Computed values

rhombohedral ordered MgSn0.5Si0.5O3 [R3], under biaxial strain of +3% in the (0001) plane by DFT-PBE -> strain energy Es 22.53 meV atom⁻¹, average in-plane normal stress (+ tensile, − compressive) 11.54 GPa
cubic Ba2TiSnO6 [Fm-3m] by LAK (remark: doubtful: it includes the strain energy of another functional's geometry) -> formation energy -2.97 eV/atom